First-principles data

According to HSE06 hybrid DFT, an oxygen interstitial defect neighboring a carbon self-interstitial in 4H-CSi has a trap level E_t − E_v (2+/+) of 1.14 eV, a trap depth E_c − E_t (2+/+) of 2.00 eV, a trap level E_t − E_v (+/0) of 1.99 eV, a trap depth E_c − E_t (+/0) of 1.15 eV, a trap level E_t − E_v (0/-) of 2.75 eV and a trap depth E_c − E_t (0/-) of 0.39 eV.
At the r2SCAN meta-GGA level, the (10-11) surface of Nb10Si7 (P-31m, No. 162) (terminated by Nb over Si) shows a mean in-plane tensile surface stress of 2.6 N/m.
At the r2SCAN meta-GGA level, a random alloy of Cu2Hg0.75Mn0.25SnS4 (I-42m) shows a formation energy per atom of -0.44 eV/atom.
At the HSE06 hybrid DFT level, the (011) surface of ZnF2 (Pbcn) (ending in F over Zn, from the bulk band edges) shows an IP of 9.46 eV.
At the r2SCAN meta-GGA level, a neutral In vacancy in BaSr3In (P21/c) (In-rich) shows an energy of formation with atoms fixed at their unrelaxed positions of 1.76 eV and a change in total magnetic moment of -6.2 μB.
According to r2SCAN meta-GGA, a neutral vacancy on the oxygen sublattice in O8Sr6Ta (Fm-3m, No. 225) (Wyckoff position 24e at (0.2, 0, 0), O-rich limit) has a defect formation energy of 6.55 eV.
At the r2SCAN meta-GGA level, the (100) surface of ZrRhBi (F-43m) (ending in half a plane of Rh over ZrBi, from the bulk band edges) shows a conduction band minimum below the vacuum level of 3.02 eV.
At the r2SCAN meta-GGA level, a random solid solution of NbxMn1−xNiP (x = 0.25) (Pnma, No. 62) shows an average sphere-integrated spin moment magnitude per Mn atom of 3.54 μB and an average sphere-integrated spin moment magnitude per Nb atom of 0.05 μB.